Computed values

We ran HSE06 on La2AsH3 (C2/m) and found that its calculated E_g is 1.44 eV.
We ran r2SCAN on Hf2ZrAlN (Cmcm) and found that its calculated E_g is 0.00 eV.